Calculated properties

CaCu2Sb2 in P4/nmm; r2SCAN; nearest-neighbour Cu–Sb distance: 2.51 Å; nearest-neighbour Ca–Sb distance: 3.32 Å
YNi2In in P63/mmc; r2SCAN; nearest-neighbour Ni–In distance: 2.61 Å; nearest-neighbour Y–Ni distance: 2.81 Å
Pu3I7Cl in P3m1; r2SCAN+rVV10; nearest-neighbour Pu–Cl distance: 2.84 Å; nearest-neighbour Pu–I distance: 3.11 Å
BaAgVTe3 in P21/m; r2SCAN+rVV10; nearest-neighbour V–Te distance: 2.76 Å; nearest-neighbour Ag–Te distance: 2.78 Å; nearest-neighbour Ba–Te distance: 3.44 Å
Ba4MnSb4 in P42/nmc; r2SCAN+rVV10; nearest-neighbour Mn–Sb distance: 2.67 Å; nearest-neighbour Ba–Mn distance: 3.49 Å
SrGdAgSe2S in Cmcm; r2SCAN+rVV10; nearest-neighbour Ag–S distance: 2.54 Å; nearest-neighbour Ag–Se distance: 2.60 Å; nearest-neighbour Gd–S distance: 2.84 Å; nearest-neighbour Sr–S distance: 3.00 Å
C12H12N4 in P21/c; r2SCAN+rVV10; nearest-neighbour C–H distance: 1.09 Å; nearest-neighbour C–N distance: 1.32 Å; C–C nearest-neighbor distance: 1.38 Å
K2La6OsI12 in P21/c; r2SCAN+rVV10; nearest-neighbour La–Os distance: 2.78 Å; nearest-neighbour La–I distance: 3.19 Å; nearest-neighbour K–I distance: 3.49 Å
LaCoHf2N4 in Cmcm; r2SCAN; nearest-neighbour Co–N distance: 1.95 Å; nearest-neighbour Hf–N distance: 2.12 Å; nearest-neighbour La–N distance: 2.46 Å
Ti4Nb3Al in P4/mmm; r2SCAN; nearest-neighbour Ti–Nb distance: 2.81 Å; nearest-neighbour Ti–Al distance: 2.83 Å
Ce3InC in Pm-3m; r2SCAN; nearest-neighbour Ce–C distance: 2.52 Å; nearest-neighbour Ce–In distance: 3.57 Å
KGaPaBr6 in P-31c; r2SCAN+rVV10; nearest-neighbour Pa–Br distance: 2.81 Å; nearest-neighbour Ga–Br distance: 3.06 Å; nearest-neighbour K–Br distance: 3.25 Å
Ca5MgCl12 in C2/m; r2SCAN+rVV10; nearest-neighbour Mg–Cl distance: 2.54 Å; nearest-neighbour Ca–Cl distance: 2.71 Å
CeSe2Br2 in P-1; r2SCAN+rVV10; Se–Se nearest-neighbor distance: 2.31 Å; nearest-neighbour Ce–Br distance: 2.88 Å
C9H16N2O7S in P21; r2SCAN+rVV10; nearest-neighbour H–O distance: 0.98 Å; nearest-neighbour H–N distance: 1.03 Å; nearest-neighbour C–H distance: 1.09 Å; nearest-neighbour C–O distance: 1.21 Å; C–C nearest-neighbor distance: 1.35 Å; nearest-neighbour C–N distance: 1.37 Å
BaAuIn2Ge in I4mm; r2SCAN; nearest-neighbour Au–Ge distance: 2.58 Å; nearest-neighbour Au–In distance: 2.81 Å; nearest-neighbour Ba–Ge distance: 3.52 Å
Sc5Sb3N in P63/mcm; r2SCAN; nearest-neighbour Sc–N distance: 2.30 Å; nearest-neighbour Sc–Sb distance: 2.91 Å
C28H40N2 in P-1; r2SCAN+rVV10; nearest-neighbour C–H distance: 1.08 Å; nearest-neighbour C–N distance: 1.28 Å; C–C nearest-neighbor distance: 1.39 Å
Ba2UPuO6 in I4/m; r2SCAN+U; nearest-neighbour U–O distance: 2.16 Å; nearest-neighbour Pu–O distance: 2.30 Å; nearest-neighbour Ba–O distance: 2.79 Å
Rb3MnGe2Br9 in P-3m1; r2SCAN+U+rVV10; nearest-neighbour Mn–Br distance: 2.66 Å; nearest-neighbour Ge–Br distance: 2.72 Å; nearest-neighbour Rb–Br distance: 3.79 Å
C13H13FO4 in P21; r2SCAN+rVV10; nearest-neighbour C–H distance: 1.08 Å; C–C nearest-neighbor distance: 1.39 Å; nearest-neighbour C–F distance: 1.40 Å; nearest-neighbour C–O distance: 1.41 Å
Zr4TiIn3 in I4/mmm; r2SCAN; In–In nearest-neighbor distance: 3.10 Å; nearest-neighbour Zr–In distance: 3.10 Å; nearest-neighbour Zr–Ti distance: 3.10 Å
ScZr3Ni2 in Pmc21; r2SCAN; nearest-neighbour Zr–Ni distance: 2.54 Å; nearest-neighbour Sc–Ni distance: 2.70 Å
Sc4RhAgAu2 in R-3m; r2SCAN; nearest-neighbour Sc–Rh distance: 2.77 Å; nearest-neighbour Sc–Au distance: 2.84 Å; nearest-neighbour Sc–Ag distance: 2.95 Å
Ba3In2WO9 in Immm; r2SCAN; nearest-neighbour W–O distance: 1.91 Å; nearest-neighbour In–O distance: 2.02 Å; nearest-neighbour Ba–O distance: 2.82 Å
Na2ZnSi3O8 in P21; r2SCAN; nearest-neighbour Si–O distance: 1.58 Å; nearest-neighbour Zn–O distance: 1.93 Å; nearest-neighbour Na–O distance: 2.34 Å
CuAuSn2Se4 in Fmm2; r2SCAN+rVV10; nearest-neighbour Cu–Se distance: 2.41 Å; nearest-neighbour Au–Se distance: 2.43 Å; nearest-neighbour Sn–Se distance: 2.73 Å
SrCa2GaO in P4/mmm; r2SCAN; nearest-neighbour Ca–O distance: 2.38 Å; nearest-neighbour Sr–O distance: 2.59 Å; nearest-neighbour Sr–Ga distance: 3.37 Å
Ca3Pd4Bi2 in C2/m; r2SCAN; Pd–Pd nearest-neighbor distance: 2.67 Å; nearest-neighbour Pd–Bi distance: 2.76 Å; nearest-neighbour Ca–Pd distance: 2.91 Å
C14H18Br2HgN2 in P-1; r2SCAN+rVV10; nearest-neighbour H–C distance: 1.09 Å; nearest-neighbour N–C distance: 1.33 Å; C–C nearest-neighbor distance: 1.39 Å; nearest-neighbour N–Hg distance: 2.41 Å; nearest-neighbour Hg–Br distance: 2.51 Å
YAuAs2 in Cmce; r2SCAN; As–As nearest-neighbor distance: 2.54 Å; nearest-neighbour Au–As distance: 2.71 Å; nearest-neighbour Y–As distance: 2.93 Å
RbPuSnI6 in P312; r2SCAN+rVV10; nearest-neighbour Pu–I distance: 3.10 Å; nearest-neighbour Sn–I distance: 3.16 Å; nearest-neighbour Rb–I distance: 3.59 Å